DFT results

Task: estimate the DFT-r2SCAN result for double perovskite NaLa₂TaO₆.
Answer: shear modulus 56.0 GPa, Young's modulus 143 GPa, Poisson ratio 0.28, density 6.91 g/cm³, hydrostatic bulk modulus 108 GPa and universal anisotropy index 0.24

Task: estimate the DFT-r2SCAN result for NiRhAl₂ (Pmma, no. 51).
Answer: shear modulus 67.2 GPa, Young's modulus 181 GPa, Poisson ratio 0.34, density 7.13 g/cm³, hydrostatic bulk modulus 194 GPa and universal anisotropy index 6.4

Q: What does DFT-r2SCAN give for YScMg (Cmcm, no. 63)?
A: The shear modulus is 21.4 GPa, the Young's modulus is 55.7 GPa, the Poisson ratio is 0.30, the density is 3.27 g/cm³, the hydrostatic bulk modulus is 47.0 GPa and the universal anisotropy index is 5.2.

Task: estimate the DFT-r2SCAN result for MnNi₆In (P4/mmm, no. 123).
Answer: shear modulus 83.2 GPa, Young's modulus 216 GPa, Poisson ratio 0.30, density 9.09 g/cm³, hydrostatic bulk modulus 177 GPa and universal anisotropy index 1.1

Task: estimate the r2SCAN+rVV10 result for Ba₄Se₃S (Cmmm, no. 65).
Answer: shear modulus 24.3 GPa, Young's modulus 61.1 GPa, Poisson ratio 0.26, density 4.82 g/cm³, hydrostatic bulk modulus 42.0 GPa and universal anisotropy index 1.1

Task: estimate the DFT-r2SCAN result for Sc₃Co₂Pd (P4/mmm, no. 123).
Answer: shear modulus 59.9 GPa, Young's modulus 152 GPa, Poisson ratio 0.27, density 6.09 g/cm³, hydrostatic bulk modulus 108 GPa and universal anisotropy index 0.02

Q: What does DFT-r2SCAN give for TaRhPt₂ (Amm2, no. 38)?
A: The shear modulus is 114 GPa, the Young's modulus is 303 GPa, the Poisson ratio is 0.32, the density is 18.4 g/cm³, the hydrostatic bulk modulus is 288 GPa and the universal anisotropy index is 0.21.

Q: What does r2SCAN+rVV10 give for AuSe₂O₅ (C2/c, no. 15)?
A: The shear modulus is 15.8 GPa, the Young's modulus is 39.8 GPa, the Poisson ratio is 0.26, the density is 6.05 g/cm³, the hydrostatic bulk modulus is 27.9 GPa and the universal anisotropy index is 0.75.